HfTa2Ir9 (space group P4/mmm) was studied in DFT (r2SCAN), where its heat of formation equals -0.80 eV/atom.

Within DFT (r2SCAN), NdPt2Si2 (space group P4/nmm) is found to have a heat of formation of -1.19 eV/atom.

Within r2SCAN+U, manganese sulfate (space group F-43m) is found to have a heat of formation of -1.74 eV/atom. Experiment gives MnSO4 (Cmcm) a formation enthalpy of -254.6 kcal/mol, or -1.8401 eV/atom (298 K, evaluated from literature data).

CrRh4CuIn2 (space group P4/mmm) was studied in DFT (r2SCAN), where its heat of formation equals -0.29 eV/atom.

Within r2SCAN+U, UV3O10 (space group P-1) is found to have a heat of formation of -2.61 eV/atom.

Within DFT (r2SCAN), Zr4ON3F5 (space group P21/c) is found to have a heat of formation of -3.21 eV/atom.

germanium selenide (space group Pmmn) was studied in DFT (r2SCAN), where its heat of formation equals -0.15 eV/atom. Experimentally, GeSe (Pnma) has a formation enthalpy of -50.3 kJ/mol (298.15 K, fluorine combustion calorimetry).

PdCuAuAl (space group F-43m) was studied in DFT (r2SCAN), where its heat of formation equals -0.45 eV/atom.

Ir5InGa4 (space group P4/mmm) was studied in DFT (r2SCAN), where its heat of formation equals -0.39 eV/atom.

MgVB4 (space group Immm) was studied in DFT (r2SCAN), where its heat of formation equals -0.45 eV/atom.

Within r2SCAN+rVV10, LiBaP (space group P-6m2) is found to have a heat of formation of -1.08 eV/atom.

Within DFT (r2SCAN), V2Co4Ni3 (space group C2/m) is found to have a heat of formation of -0.05 eV/atom.

Fe3Pd8 (space group C2/m) was studied in DFT (r2SCAN), where its heat of formation equals -0.15 eV/atom.

MgRhAgIn (space group F-43m) was studied in DFT (r2SCAN), where its heat of formation equals -0.34 eV/atom.

Within r2SCAN+rVV10, Tb5CoSb2 (space group Pnma) is found to have a heat of formation of -0.82 eV/atom.

W2Mo5Cr (space group P2/m) was studied in DFT (r2SCAN), where its heat of formation equals 0.07 eV/atom.

ScCo6As4 (space group P-6m2) was studied in DFT (r2SCAN), where its heat of formation equals -0.34 eV/atom.

K2Pu2O7 (space group P21/m) was studied in r2SCAN+U, where its heat of formation equals -2.58 eV/atom.

Mg2Pd6Pt (space group P42/mnm) was studied in DFT (r2SCAN), where its heat of formation equals -0.44 eV/atom.

TiV6Ga (space group Amm2) was studied in DFT (r2SCAN), where its heat of formation equals -0.10 eV/atom.

K2CaZnAs2 (space group Ibam) was studied in r2SCAN+rVV10, where its heat of formation equals -0.78 eV/atom.

Mg2HfZr3N6 (space group C2/m) was studied in DFT (r2SCAN), where its heat of formation equals -1.72 eV/atom.

Na2MgSe2 (space group Ibam) was studied in r2SCAN+rVV10, where its heat of formation equals -1.33 eV/atom.

U2TiSe6 (space group C2/m) was studied in r2SCAN+rVV10, where its heat of formation equals -1.35 eV/atom.

Within r2SCAN+rVV10, Dy2Sb5 (space group P21/m) is found to have a heat of formation of -0.78 eV/atom.

NaPuVCl6 (space group P-31c) was studied in r2SCAN+U, where its heat of formation equals -2.07 eV/atom.

V2IrGa (space group Immm) was studied in DFT (r2SCAN), where its heat of formation equals -0.45 eV/atom.

BaCaGe2 (space group Pnma) was studied in DFT (r2SCAN), where its heat of formation equals -0.69 eV/atom.

Within r2SCAN+rVV10, AgSbH2F8 (space group P-1) is found to have a heat of formation of -2.02 eV/atom.

Within DFT (r2SCAN), BaNi4In6 (space group I-42m) is found to have a heat of formation of -0.26 eV/atom.

Within DFT (r2SCAN), SmScSi (space group I4/mmm) is found to have a heat of formation of -0.72 eV/atom.

Within DFT (r2SCAN), V5Mo4Au (space group P4/mmm) is found to have a heat of formation of -0.10 eV/atom.